First-principles data

When YScCO in P63mc, hexagonal is calculated with GGA-PBEsol (remark: doubtful), the static k value is 22.9.
We ran GGA-PBEsol on Lu2BiAsO8 in C2, monoclinic (under biaxial strain of +2.4% in the (001) plane, other dimensions fixed) (remark: doubtful) and found that its static k value is 20.8.
We ran r²SCAN+D4 on Na2In2OSe3 in C2, monoclinic and found that its static k value is 8.9.
When Mg2AgGaSe4 (magnesium silver gallium selenide) in I-42m, tetragonal (shear strain of +3.38% between the [100] and [001] directions) is calculated with GGA-PBEsol (remark: doubtful), the static k value is 9.0.
When Li3VTe4 in P-43m is calculated with GGA-PBEsol (remark: doubtful), the static k value is 5.8.
When RbScTe2 (rubidium scandium telluride) in P63/mmc, hexagonal (ε_biax = +1.6% in the (0001) plane) is calculated with GGA-PBEsol, the static k value is 16.3.
We ran GGA-PBEsol on Li2BaHfO4 in I-42m and found that its static k value is 10.7.
When B4PAsSb2 in R3m, rhombohedral is calculated with GGA-PBEsol (remark: doubtful), the static k value is 11.1.